First-principles data

crystal & space group & case & theory & remark & result \\
\hline
H atom on the mixed Al/Ir-terminated IrAl(110) surface bearing 2.9 N(CH$_3$)$_2$/nm² & - & lateral cell area: 1.02 nm² & rev-vdW-DF2 & this method missed its lab check on clean surfaces & formation energy (against H2(g)) -0.72 eV; change in adsorption energy from the clean surface (positive if weaker) -0.10 eV \\
tetragonal TiPbO$_3$ & - & platinum dopant on a lead site & G0W0 from r2SCAN + r2SCAN relaxation energies & spin-orbit coupling matters here, and is left out; less sure for a partly filled d or f shell; a charge may not be stable; the host's gap is unsure; not converged with the cell's size; not checked against measurements & transition level above valence band (+2/+1) 0.28 eV; transition level above valence band (+1/0) 0.14 eV \\
O diffusion along the Σ5(310)[001] STGB in fcc Ag & - & - & RPBE & the same calculation in r2SCAN missed its lab check & segregation energy from its most stable site in bulk Ag (negative if bound) -0.61 eV \\
HfO$_2$/SiO$_2$/Si$_{0.75}$Ge$_{0.25}$(001) (channel strained to Si) & - & O atom (bonded to 1 B at 1.33 Å and 1 Si at 1.66 Å with an angle of 136°; bonded to the added B; 0.2 Å into the Si0.75Ge0.25 from the Si0.75Ge0.25/SiO2 interface at the channel's lower face) at a Si dangling bond (backed by two Ge and one O) with B in place of the Si (charge 0; 0.9 Å into the Si0.75Ge0.25 from the Si0.75Ge0.25/SiO2 interface at the channel's lower face) in a stack & PBEsol ΔSCF on HSE06 geometries & atoms' shifts narrowly missed their lab check; one small model of the interface; the alloy is an ordered stand-in & core-level O 1s binding-energy shift (relative to the same atom without the defect) 0.51 eV; initial-state part of the O 1s shift (relative to the same atom without the defect) 0.62 eV; final-state (screening) part of the O 1s shift (relative to the same atom without the defect) -0.11 eV \\
CH$_3$F adsorbed on the Al/Ru termination of RuAl(110) & - & - & r2SCAN+rVV10//rev-vdW-DF2 & the same calculation in rev-vdW-DF2 missed its lab check; the slab's lower magnetic state isn't used & adsorption energy (negative if bound) -0.38 eV; formation energy (against CH4(g), HF(g) and H2(g)) 0.82 eV \\
gas-phase conversion of Al(CH$_3$)(NH$_2$)Cl to Al(NH$_2$)$_2$Cl via protonolysis by NH$_3$ with release of CH$_4$ & - & - & r2SCAN-D4//ωB97X-D3(BJ) & the same calculation in ωB97M-V missed its lab check on activation energies & activation enthalpy at 298 K (from separated reactants, singlet path) 14.9 kJ/mol \\
Si & Fd$\bar{3}$m, No. 227 & Co dopant at an Si lattice site, 1/2⟨110⟩{001} Lomer edge dislocation,, Burgers vector 1/2⟨110⟩, line along ⟨110⟩, glide plane (001), core structure: 5/7 ring, one defect per 15.4 Å of line & r²SCAN & this method missed its lab check; may be much too strong, as the cell's other dislocations add to the shear; the crystal between the cell's cores is strongly sheared & binding energy to the dislocation (positive if they attract, Fermi level 0.54 eV above the valence band) 0.98 eV \\
AlTi$_2$C & P6$_3$/mmc, No. 194 & argon diffusing interstitially, on the way Ar takes a site of Al and pushes that atom out, at the highest saddle for diffusion within the (001) plane, Ar next to 2 Ti and 3 Al, host Al displaced off the lattice sites & r²SCAN & - & Bader charge of Ar -0.31 e; Bader volume of Ar 18.6 Å³ \\
solid Cr(C10H12O2)(CO)3 (C10H12O2 has SMILES CC1(c2ccccc2)OCCO1) & - & molecular crystal, space group P-1, 2 formula units per primitive cell & rev-vdW-DF2 & this method missed its lab check on differences between like compounds & change in zero-point energy on sublimation -5.2 kJ/mol \\
Zr$_2$Al$_2$O$_7$ (amorphous) & - & reaction Al-O + H2 → Al-H + H-O of one molecule with one Al-O bond, at one 1.81 Å bond picked for a low product, with the attacked Al bonded to 5 O, and the leaving O to 2 Al and 1 Zr at angles of 104° and 136° to the bond, in the product & r2SCAN+rVV10 & a learned potential made the glass; other bonds change too; the attacked bond doesn't fully break & distance from the attacked Al to the leaving O 2.05 Å; distance from the attacked Al to the molecule's attacking H 1.66 Å; distance from the molecule's attacking H to the transferred H 2.75 Å; distance from the leaving O to the transferred H 0.99 Å \\
gas-phase silylation reaction NbBr$_5$ + SiH$_2$Cl$_2$ → Nb(SiHCl$_2$)Br$_4$ + HBr & - & - & PBE0-D3(BJ)//ωB97X-D3(BJ) & not checked against measurements & activation enthalpy at 298 K (from separated reactants, singlet path) 101.6 kJ/mol \\
amorphous indium gallium zinc oxide with an atomic ratio of In:Ga:Zn = 3:1:1 & - & Zn atom (bonded to 4 O at 1.88 to 2.02 Å), defect-free, melt-quenched sample 6 & r²SCAN & such values missed their lab check; a learned potential made the glass & quadrupole coupling C_Q of ⁶⁷Zn 22.7 MHz; field-gradient asymmetry η 0.50 \\
HfO2 on Si(001) & - & O atom (bonded to 2 Si at 1.72 to 1.77 Å and 1 Hf at 2.49 Å; 2.3 Å from the defect's centre; 0.6 Å into the amorphous HfO2 from the interface) at an O vacancy (charge 0; 1.0 Å into the amorphous HfO2 from the interface) in a stack & PBEsol ΔSCF on HSE06 geometries & atoms' shifts narrowly missed their lab check; one small model of the interface & core-level O 1s binding-energy shift (relative to the same atom without the defect) -0.07 eV; initial-state part of the O 1s shift (relative to the same atom without the defect) 0.17 eV; final-state (screening) part of the O 1s shift (relative to the same atom without the defect) -0.24 eV \\
gaseous Cu(thd)2⁺ & - & triplet, cation of: bis(2,2,6,6-tetramethyl-3,5-heptanedionato)copper & PBE0-D3(BJ)//ωB97X-D3(BJ) & the singlet is spin-contaminated, so the true gap is probably about twice this; a ground state's spin is unsure & electronic energy of the singlet relative to the triplet 0.03 eV \\
clean Ru(0001) surface & - & band of the C-H stretch of CH3 bonded to two Ru (the lower in wavenumber of 2 such; one mode per cell) at the reacting site after the step AlMe3 → AlMe2* + Me*, A$_{cell}$ = 1.0 nm² & rev-vdW-DF2 & such values missed their lab check in r2SCAN+rVV10; the product may have lower forms & harmonic wavenumber 2261 cm-1 \\
gas-phase silylation reaction MoBr$_4$ + SiH$_2$Cl$_2$ → Mo(SiHCl$_2$)Br$_3$ + HBr & - & - & ωB97X-D3(BJ) & - & H-Br distance (new bond in the second product) 1.42 Å; H-Br Mayer bond order (new bond in the second product) 0.99 \\